| Formula | Space group | System | Theory | Remark | E_int of the pair (< 0 for attraction) [eV] |
|---|---|---|---|---|---|
| In7HgP4As4 | P1, triclinic | distant pair | r²SCAN | doubtful: the cell, or its vacuum, may be too small for this result | 0.070 |
| Pt12HfIn7 | P3m1, trigonal | distant pair | r2SCAN+D3(BJ)-ATM+SOC | doubtful: it includes the strain energy of another functional's geometry | -0.431 |
| Si35C33O2 | P3, trigonal | distant pair | CHGNet 0.3.0 (machine-learned potential) | - | 0.079 |
| Pd13Pt2Au18 | P1, triclinic | intermediate pair | EAM (force field) | - | 0.040 |
| Co3Ni2ZnSi9 | C2/m, monoclinic | close dopant pair | r²SCAN | doubtful | 0.080 |
| Pt6NbAl8 | Cm | middle pair | BEEF-vdW | doubtful: it includes the strain energy of another functional's geometry | -0.787 |
| Ta2PTe7I2 | P1, triclinic | distant pair | r2SCAN+D3(BJ) | - | -0.486 |
| Li18Th9As16Se2 | C2/m, monoclinic | close dopant pair | HSE06 | doubtful: it includes the strain energy of another functional's geometry | 0.100 |
| Ru8PbB9 | R3m, rhombohedral | distant pair | r²SCAN | doubtful: the cell, or its vacuum, may be too small for this result | -0.464 |
| Al4GaB7P12 | P3m1, trigonal | distant pair | PET-MAD-S 1.6 (machine-learned potential) | - | -0.594 |
| In3Ga6As8Te | Cm, monoclinic | intermediate pair | CHGNet 0.3.0+D3(BJ) (machine-learned potential) | - | -0.005 |
| La3Co3Ni3As5P | P2 | far pair | HSE06 | doubtful: it includes the strain energy of another functional's geometry | 0.222 |